Simulation summary

formula	space group	system	method	result
trigonal ordered Sn0.25Si0.5Ge0.25	No. 156	-	GGA-PBEsol	volume per atom 24.1 Å³ per atom
rock-salt aluminum arsenide	-	(110) slab, 13.0 Å film	GGA-PBEsol	surface formation energy 0.83 J/m2
CeFeCoP2	I-4m2	-	GGA-PBE	average DOS within approximately ±0.2 eV of the Fermi level 1.254 states/eV per atom
orthorhombic CaZn2Cu3	No. 65	-	vdW-DF-cx	volume per atom 15.5 Å³ per atom